We ran r2SCAN on InGaZnO<sub>4</sub> in the R3m structure with 11.1% Mn occupancy of the Zn positions (dopant density 1.4×10²¹ cm⁻³) (crystal with Ga and Zn in separate layers, periodic array of neutral dopants, at the undoped r2SCAN lattice, no spin-orbit coupling) (remark: not checked against measurements; the valence band edge is ill-defined) and found that its calculated mean energy of the lowest majority-spin Mn d level in the gap (above the valence band edge) is 0.42 eV, its calculated bottom of the lowest majority-spin Mn d level in the gap (above the valence band edge) is 0.40 eV, its calculated top of the lowest majority-spin Mn d level in the gap (above the valence band edge) is 0.45 eV, its filling of the lowest majority-spin Mn d level in the gap is 100 % and its share on Mn of the lowest majority-spin Mn d level in the gap is 73 %.